Q: What does N12-SX give for a Ba$_{2}$NiB$_{2}$O$_{6}$(100) slab (C2/m) (12.3 Å thick)?
A: The CBM depth below vacuum is 1.10 eV.